Computed values

Zr7TaAu2C4As2 (space group Cm) (dopants on mutually distant sites) was studied in LAK, where its density of states within about 0.4 eV of the Fermi level equals 0.478 states/eV per atom.

A neutral S antisite on the Pt site (S_Pt) (site 3 of 5) in Pt5S5Se3Te2 (space group P3m1) (45-atom supercell, elemental reference states) was studied in r2SCAN+D3(BJ), where its defect formation energy equals 2.43 eV.

SrYF5 (space group C2/m) was studied in HSE06, where its lattice constant a equals 4.295 Å, its lattice constant b equals 7.220 Å, its lattice constant c equals 8.985 Å, its density equals 3.236 g/cm³, its mean distance to the nearest neighbour equals 2.187 Å and its mean distance from Sr to its 6 nearest neighbours equals 2.499 Å.

The (1 1 0) surface of Ti2GeSi3 (space group Pmm2) (thickness t = 9.0 Å) was studied in HSE06, where its work function equals 3.93 eV.

Within r²SCAN, a neutral Y-site vacancy (V_Y) (site 2 of 2) in Y3Sc4N7 (space group Immm) (28-atom simulation cell) is found to have a mean outward shift of the defect site's first shell of neighbours of 0.108 Å and a largest shift of a host atom of 0.180 Å.

Within r2SCAN+SOC, ZrTaPtGe2 (space group Cm) (remark: doubtful: it includes the strain energy of another functional's geometry) is found to have an energy of mixing from Zr2PtGe2 and Ta2PtGe2 in the C2/m structure of 27.47 meV/atom.

Li2IrCl6 (space group R-3) was studied in optB86b-vdW, where its net moment equals 0.11 μB per atom.

Cd substituting for Al (9-fold site) in Ti6Rh7Al16 (space group Fm-3m) (1 in 16) was studied in PBEsol, where its substitution energy equals 1.96 eV.

Within SCAN, a neutral Ag-site vacancy (V_Ag) in CsAgSiAs2 (space group C2/m) (30-atom simulation cell) is found to have a largest spin moment on one atom of 0.143 μB.

Within r²SCAN, the (1 0 0) surface of BeZnSn2As4 (space group I-4) (thickness t = 5.7 Å) is found to have an ionization potential of 4.72 eV.

Within PET-OMat-S (machine-learned potential), WTiSiC3 (space group P3m1) is found to have a bulk modulus of 191 GPa.

Within PET-MAD-S 1.6+D3(BJ) (machine-learned potential), HgZn4Te5 (space group I-4m2) is found to have a bulk modulus of 48 GPa.

A neutral Al-site vacancy (V_Al) (site 1 of 2) in In4GaAl2P7 (space group Imm2) (28-atom simulation cell) was studied in DD-r2SCANH, where its calculated gap between filled and empty levels equals 0.000 eV.

Within HSE06, a substitutional Sb impurity at the Sc site (Sb_Sc) in NiAs-type ScTe (1 out of 18) (remark: doubtful) is found to have a substitution energy of 3.66 eV.

Within PBEsol, a substitutional Ag impurity at the Cu site (Ag_Cu) in K2CuP (space group Cmcm) (1 out of 8) is found to have a calculated widest gap near the Fermi level of 1.053 eV and a calculated gap between filled and empty levels of 1.053 eV.

Within r²SCAN, Cu4ScInAl2Se8 (space group Amm2) is found to have a calculated band gap of 0.72 eV.